Calculated properties

Compound, System, Method, Remark, ¹⁷O quadrupole coupling C_Q (eQV_zz/h) [MHz]
amorphous In-Ga-Zn oxide (In:Ga:Zn = 2:1:2), "O atom (bonded to 1 In, 2 Ga and 1 Zn; to 1 In and 2 Ga without the defect; 2.87 Å from the defect) at interstitial H (charge +1; as a hydroxyl; nearest metals Ga at 2.3 Å, Ga at 2.5 Å, Zn at 2.7 Å, Ga at 3.3 Å and In at 3.3 Å)", HSE06 on r2SCAN geometries, such values missed their lab check; a learned potential made the glass; includes a lasting rearrangement of the glass, 3.02